monoclinic FeAg₂ZnO₄ in P2/m, monoclinic (spins up-up-down) was studied in DFT-PBEsol, where its calculated band gap Eg equals 0.0 eV.
Within hybrid DFT (HSE06), MoB4 in Immm is found to have a calculated band gap Eg of 0.0 eV.